* B3Si (space group C2/m), zinc incorporated on the boron sublattice (site 4 of 4), site fraction 1/48: DFT-HSE06 (remark: doubtful: it includes the strain energy of another functional's geometry) energy of substitution 3.98 eV